We ran r²SCAN+rVV10 on CsNO$_{3}$(011) in Pnma and found that its specific surface energy is 0.3 J m-2. When the (11-20) surface of MnCo2Si2 in P-3m1 is calculated with r²SCAN, the specific surface energy is 1.8 J m-2. When the (104) Ge2Rh2Tm surface in I4/mmm is calculated with r²SCAN, the specific surface energy is 1.3 J m-2. We ran r²SCAN on the zinc metaborate(213) surface in I-4, tetragonal (remark: may be polar) and found that its specific surface energy is 1.2 J m-2. When the (010) surface of MgZnSnGeN4 in Pc is calculated with r²SCAN, the specific surface energy is 1.8 J m-2. When Ba$_{3}$Ca$_{4}$H$_{12}$Cl$_{2}$(21$\bar{3}$0) in P$\bar{6}$ is calculated with r²SCAN, the specific surface energy is 0.5 J m-2. When TlBa$_{2}$NbO$_{6}$(10$\bar{1}$1) in R$\bar{3}$ is calculated with r²SCAN (remark: may be polar), the specific surface energy is 1.2 J m-2. We ran LDA on Y$_{2}$PdAu$_{3}$(110) in P4mm and found that its specific surface energy is 1.2 J m-2. When the (302) surface of LiBa3Cu2Se3F3 in Pmmn is calculated with r²SCAN, the specific surface energy is 0.5 J m-2. We ran r²SCAN on Zr$_{2}$Ag$_{2}$Al(312) in P4/mbm (remark: perhaps lowered by a distortion) and found that its specific surface energy is 1.4 J m-2. When Sr$_{29}$La$_{2}$O$_{32}$(001) in I4/mmm is calculated with r²SCAN, the specific surface energy is 0.6 J m-2. When Pb$_{2}$Te$_{3}$(100) in C2/c is calculated with r²SCAN+rVV10, the specific surface energy is 0.4 J m-2.